{"formula": "tetragonal Ba₂BiTaO₆", "sg": "#123", "xc": "DFT-PBEsol", "atomic volume [Å3/atom]": 15.7}